aqueous [Ag(SO4)(OH)]²⁻, linear, singlet, ligand bound by 1 sulfuryl O; ligand, in any protonation state: sulfate
functional: ωB97M-V/SMD//B3LYP-D4 with no outer waters
Wiberg bond order from Ag to the ligand's sulfuryl O: 0.22
bond order between silver and coordinated OH⁻ from Wiberg analysis: 0.32